With GGA-PBEsol, we obtain for Sc<sub>2</sub>ZrSe<sub>4</sub> in Cmmm, orthorhombic a lowest zone-centre optic mode frequency (negative when imaginary) of 82.32 cm^-1, an electron-phonon coupling constant λ of 0.542 and an electron mean free path λ (300 K) of 3.561 nm. With r²SCAN, we obtain for RuPt in P-3m1 a mean atomic volume of 14.5 Å³ per atom. Calculations on LaCrO4 (lanthanum chromate(V)) in I4_1/a, #88 with r²SCAN yield a transverse wave speed c<sub>T</sub> in a polycrystalline solid of 2.903 km s⁻¹ and a Debye temperature derived from elastic moduli of 409.5 K. Calculations on MgTiTa in P4/nmm, tetragonal with r²SCAN yield a mean atomic volume of 19.2 Å³ per atom. With r²SCAN, we obtain for W<sub>2</sub>CuRuIr<sub>2</sub>Rh<sub>2</sub> in C222, orthorhombic a mean atomic volume of 14.0 Å³ per atom. Calculations on ilmenite ZnSnO<sub>3</sub> with PET-OMAD-S (machine-learned potential) yield a mean atomic volume of 11.4 Å³ per atom. Calculations on Na<sub>2</sub>MgCl<sub>4</sub> in Cmmm, orthorhombic with r2SCAN+D3(BJ) yield an enthalpy of formation of -2.18 eV/atom. In the lab, unstrained LiInTe2 (tetragonal, I-42d) shows a band gap of 1.5 eV (direct). With B1WC, we obtain for chalcopyrite LiInTe<sub>2</sub> (under biaxial strain of +1.6% in the (110) plane) a theoretical minimum direct band gap of 2.175 eV. With rVV10, we obtain for TiPtS<sub>3</sub>Se in P3m1, trigonal (under biaxial strain of +0.8% in the (0001) plane) (remark: without LO-TO splitting) a highest-frequency Γ mode without LO–TO splitting of 319 cm^-1. With rev-vdW-DF2, we obtain for AgAuIn<sub>2</sub> in Amm2, orthorhombic (with the lattice vectors of AgZnIn<sub>2</sub>) (remark: doubtful) a mean carrier speed at the Fermi energy of 11.24 10⁵ m/s. With MACE-MPA-0 (machine-learned potential), we obtain for Ti<sub>3</sub>TaIn<sub>2</sub> in P4/mmm, tetragonal (at 10 gigapascals) a lowest zone-centre optic mode frequency (negative when imaginary) of 92.67 cm^-1. Calculations on TaCoGe in F-43m with DFT-LDA yield a mean atomic volume of 14.6 Å³ per atom.